Computed values

r²SCAN+rVV10 gives Ru(EtCp)2 adsorbed on fluorinated α-Al2O3(0001), with 15.3 bridging F per nm² (coverage 0.73 per nm², intact) a deformation energy of the surface of 0.00 eV, a deformation energy of the adsorbate of 0.01 eV, an interaction energy of the deformed adsorbate and surface of -0.62 eV and a nonlocal dispersion term of the adsorption energy of -0.50 eV.
r²SCAN+rVV10 predicts that single O atom adsorbed on an a-SiO₂ slab bearing 4.1 OH per square nanometre (coverage 0.69 per nm²) (remark: distant slab atoms move, so it may depend on the cell's size; one small patch, and a learned potential made the glass; the surface is metastable, as it has a lower form; a bond of the surface opens) has a deformation energy of the surface of 3.34 eV, an interaction energy of the deformed adsorbate and surface of -5.19 eV, a nonlocal dispersion term of the adsorption energy of -0.08 eV, a zero-point energy change on adsorption of 0.10 eV and a highest harmonic wavenumber of the adsorbate of 992 cm-1.
r²SCAN+rVV10 gives SiI4 adsorbed on Si(100)-(2×1), with one Cl on each dimer atom (coverage 0.85 per nm², intact) a deformation energy of the surface of 0.00 eV, a deformation energy of the adsorbate of 0.00 eV, an interaction energy of the deformed adsorbate and surface of -0.42 eV, a nonlocal dispersion term of the adsorption energy of -0.32 eV, a zero-point energy change on adsorption of 0.01 eV and a highest harmonic wavenumber of the adsorbate of 407 cm-1.
r²SCAN+rVV10 predicts that CoCp(CO)2 adsorbed on chlorinated monoclinic HfO2(-111), with 2.3 terminal Cl and 6.9 bridging Cl per nm² (coverage 0.76 per nm², intact) has a deformation energy of the surface of 0.01 eV, a deformation energy of the adsorbate of 0.01 eV, an interaction energy of the deformed adsorbate and surface of -0.59 eV and a nonlocal dispersion term of the adsorption energy of -0.39 eV.